DFT results

Formula  Symmetry  System  Method  Remark  Result  lab value
Ba2CaGa2P4  C2/m  -  DFT-HSE06  -  calculated energy gap 0.92 eV  -
rhombohedral Ba6IrPt intermetallic  R-3  -  DFT-PBEsol  -  near-Fermi-level density of states (DOS, window half-width ≈ 0.2 eV) 0.938 states/eV per atom; polycrystalline shear modulus in the Voigt-Reuss-Hill approximation 9.48 GPa; Hill-averaged Young's modulus 23.84 GPa; elastic constant C11 26.96 GPa; elastic constant C12 7.93 GPa; elastic constant C13 11.19 GPa  -
Ti5Ge2Sb  I4/mcm  neutral Ti interstitial, 32-atom cell, from the pure elements  r2SCAN+D3(BJ)-ATM  -  defect formation energy 3.29 eV  -
trigonal TaW3Se6Te2  P3m1  substitutional As impurity at the Te site (next to 3 Ta), site fraction 1/6  optB88-vdW  -  near-Fermi-level density of states (DOS, window half-width ≈ 0.4 eV) 0.267 states/eV per atom  -
monoclinic Cu2GeSTe2  Cm  -  DFT-r2SCAN  -  volume per atom 23.8 Å³ per atom  -
Ca3Cu2  P4/mbm  -  DFT-PBEsol  -  near-Fermi-level density of states (DOS, window half-width ≈ 0.4 eV) 0.668 states/eV per atom  -
LiSrZnF6  P312  (11-20) surface, 7.7 Å film  DFT-HSE06  -  near-Fermi-level density of states (DOS, window half-width ≈ 0.2 eV) 0.604 states/eV per atom  -
tetragonal SrAg4 intermetallic  I4/mmm  neutral Ag-site vacancy (5-fold site), calculated in a cell of 25 atoms  optB86b-vdW  -  near-Fermi-level density of states (DOS, window half-width ≈ 0.4 eV) 0.354 states/eV per atom  -
rhombohedral molybdenum aluminum carbide Mo2AlC  R3m  (11-20) facet, 6.0 Å thick film  DFT-PBEsol  -  near-Fermi-level density of states (DOS, window half-width ≈ 0.2 eV) 0.883 states/eV per atom  -
rhombohedral La8AsTe4S3  R-3m  neutral Te-on-S antisite, 32-atom supercell, elemental reference states  DFT-PBEsol  -  defect formation energy 1.55 eV  -
trigonal SrBeAsH  P3m1  neutral H self-interstitial, 36-atom supercell, elemental reference states  DFT-r2SCAN  -  defect formation energy 1.60 eV  -
ZrTi3V8  P3m1  Mg substituting for Ti (next to 1 Ti, 12 V and 3 Zr), 1 in 9  optPBE-vdW  doubtful: it includes the strain energy of another functional's geometry  substitution energy E_sub 0.68 eV  -
monoclinic GaAlS2Se  Cm  neutral Al-site vacancy, 30-atom supercell, elemental reference states  PET-OMat-S (machine-learned potential)  -  defect formation energy 4.74 eV  -
trigonal Ba3SeTe2  P-3m1  -  DFT (LDA)  -  CBM effective mass 0.36 m_e  -
monoclinic ordered Sn0.25Ge0.75Se0.25Te0.75  Cm  neutral Te-on-Se antisite, calculated in a cell of 48 atoms  DFT-HSE06  -  mean outward displacement of first-shell atoms from the defect site 0.075 Å; maximum host-atom displacement Δr_max 0.141 Å  -
tetragonal CeRh2B2C  I4/mmm  -  DFT (LDA)  doubtful: the average over energy may be far from the value at the Fermi level itself, and can even change the other way  near-Fermi-level density of states (DOS, window half-width ≈ 0.2 eV) 1.106 states/eV per atom  -
trigonal dititanium carbide  P-3m1  (10-10) facet, 10.5 Å thick film  r2SCAN+rVV10  -  near-Fermi-level density of states (DOS, window half-width ≈ 0.2 eV) 1.010 states/eV per atom  -
Ru3Ge  P63/mmc  -  PET-OMAD-S (machine-learned potential)  -  formation energy 0.08 eV atom⁻¹  -
WMoCrC3  P-6  Ti substituting for Cr, 1 in 6  r2SCAN+rVV10  -  near-Fermi-level density of states (DOS, window half-width ≈ 0.4 eV) 0.319 states/eV per atom  -
orthorhombic triiron tetraoxide  Amm2  -  DFT-HSE06  -  near-Fermi-level density of states (DOS, window half-width ≈ 0.4 eV) 0.148 states/eV per atom; maximum local spin moment 3.972 μB  Fe3O4 (Fd-3m): ordered moment 3.82 μB (single crystal, for Fe, 298 K, A (tetrahedral) site, 1.2% Ti, room temperature uncertain)
hexagonal ordered Nb2BSn0.5Ge0.5  P-6m2  (11-20) facet, 4.9 Å thick film  r2SCAN+SOC  doubtful  near-Fermi-level density of states (DOS, window half-width ≈ 0.2 eV) 0.519 states/eV per atom  -
cubic titanium indium nitride Ti6In2N  Fm-3m  (111) facet, 19.1 Å thick film  DFT-HSE06  -  near-Fermi-level density of states (DOS, window half-width ≈ 0.2 eV) 0.619 states/eV per atom  -
cubic indium cobalt antimonide InCoSb  F-43m  neutral In-on-Co antisite, 24-atom supercell, elemental reference states  DFT (LDA)  doubtful: it includes the strain energy of another functional's geometry  defect formation energy 0.84 eV  -
Li2MnBr5  Cm  Co substituting for Mn, 1 in 4  HSE12  doubtful  calculated largest energy gap near the Fermi level 1.507 eV  -
ZrNi3Ge2Si2  Pm  neutral Si-on-Ge antisite (6-fold site), 32-atom cell  v2-sregTM  -  near-Fermi-level density of states (DOS, window half-width ≈ 0.4 eV) 0.421 states/eV per atom  -
tetragonal MnAu5Cu intermetallic  P4/mmm  -  vdW-DF-cx  -  near-Fermi-level density of states (DOS, window half-width ≈ 0.4 eV) 0.330 states/eV per atom; maximum local spin moment 4.191 μB  -
monoclinic ordered W0.5Mo0.5Se0.5Te1.5  Pm  -  r2SCAN+D3(BJ)  -  near-Fermi-level density of states (DOS, window half-width ≈ 0.4 eV) 0.254 states/eV per atom  -
tetragonal potassium magnesium tin telluride K2MgSnTe4  I-42m  -  DFT-PBEsol  doubtful  static k value 11.5  -
monoclinic ordered Hf0.75Ti0.25Se1.5Te0.5  P2/m  substitutional Sb impurity at the Se site (next to 3 Hf), site fraction 1/24  optB88-vdW  -  near-Fermi-level density of states (DOS, window half-width ≈ 0.4 eV) 0.341 states/eV per atom  -
trigonal CoNi2Cu2 intermetallic  P-3m1  -  EAM (force field)  -  polycrystalline shear modulus in the Voigt-Reuss-Hill approximation 65.04 GPa; Hill-averaged Young's modulus 170.1 GPa; elastic constant C11 258.4 GPa; elastic constant C12 116.8 GPa; elastic constant C13 75.47 GPa; elastic constant C33 276.6 GPa  -
orthorhombic IrCoZn6 intermetallic  Pmm2  substitutional Mg impurity at the Zn site (site 1 of 4), site fraction 1/24  BEEF-vdW  -  near-Fermi-level density of states (DOS, window half-width ≈ 0.4 eV) 0.441 states/eV per atom  -
cubic lead silicide Pb2Si  Fm-3m  -  DFT-r2SCAN  -  a 7.085 Å; crystal density 8.265 g/cm³; mean nearest-neighbour (NN) spacing 3.068 Å; average nearest-neighbor distance around Pb (CN = 4) 3.068 Å  -